Simulation summary

Formula	Symmetry	Case	Method	Remark	Result
HfNbCr4	F-43m, No. 216	-	TM	-	density of states N(E) averaged over approximately EF ± 0.4 eV 0.736 states/eV per atom
Si2Ge2N4SO	Cm, No. 8	superlattice, 1/1 stacking	r²SCAN	doubtful: two programs disagree under PBEsol	ΔEf -0.91 eV atom⁻¹
MnCoSi	Pnma	-	optPBE-vdW	-	total magnetic moment per atom 1.05 μB/atom
BaSrMg2Si2	P4mm, No. 99	-	AM05	doubtful: it includes the strain energy of another functional's geometry	ΔEf -0.45 eV atom⁻¹
HfScNb2	Cmm2, No. 35	-	PET-OMat-S (machine-learned potential)	-	Γ-point frequency of the computational cell's topmost phonon branch 198.7 cm^-1
Cu10AlIn	P-62m, No. 189	superlattice, 1/1 stacking	MACE-MPA-0 (machine-learned potential)	-	arithmetic mean of the Voigt and Reuss shear moduli 39.30 GPa; Young's modulus (Voigt–Reuss–Hill average) 106.5 GPa; C11 174.1 GPa; C12 116.0 GPa; C13 76.20 GPa; C33 221.9 GPa
Ag4PtAu	P-3m1, No. 164	superlattice, 4/4 stacking	SCAN+rVV10	-	density of states N(E) averaged over approximately EF ± 0.4 eV 0.299 states/eV per atom
La2SeSF2	P21/m	2 + 2 superlattice	r²SCAN	-	ΔEf -3.42 eV atom⁻¹
AuRhO2	R-3m, No. 166	-	PBEsol+DMFT	-	maximum dynamically screened moment of a d shell in the paramagnetic state 0.018 μ_B; instantaneous d-shell moment (maximum over sites) 1.010 μ_B
HfZrGe2	P21/m	4 + 4 superlattice	GGA-PBEsol	-	ΔEf -0.82 eV atom⁻¹
VAu2	C2/m, No. 12	-	LAK	doubtful: it includes the strain energy of another functional's geometry	ΔEf 0.12 eV atom⁻¹
AgCu	Cmmm	-	HSE06	doubtful: it includes the strain energy of another functional's geometry	ΔEf 0.08 eV atom⁻¹